First-principles data

1. B2H6 on hydroxylated α-cristobalite SiO2(101) with 4.9 Q3 silanols per nm², coverage 0.61 per nm², intact: rev-vdW-DF2//r²SCAN+rVV10 (remark: the same calculation in r2SCAN+rVV10 missed its lab check) adsorption energy (negative if bound) -0.26 eV